Hf3Ti3Ni4Zn2 (I4mm), I4mm order with 78% unlike pairs
functional: PET-OMat-S (machine-learned potential)
energy per atom referenced to the I4/mmm-ordered phase with 100% unlike pairs: 2.398 meV per atom

VRuPd2 (P4/mmm, no. 123)
functional: HSEsol
density of states within about 0.2 eV of the Fermi energy: 0.556 states/eV per atom
Fermi-surface average of vF: 4.818 10⁵ m/s